DFT results

According to TASK, interstitial oxygen close to the interface of SiO₂ with the (112̄0) face of 4H-SiC (site in a-SiO₂ at 1.0 Å from interface no. 2, coordinated by 2 Si in the +2 state and by 2 Si in the -2 state) (remark: one site in one model; includes a wider rearrangement of the stack; the defect moves or rebonds away from this site; its depth differs with its charge; the same calculation in HSE06 missed its lab check) has a +2/+1 trap level above the valence band edge of 4H-SiC of 1.82 eV and a +1/0 trap level above the valence band edge of 4H-SiC of 2.91 eV.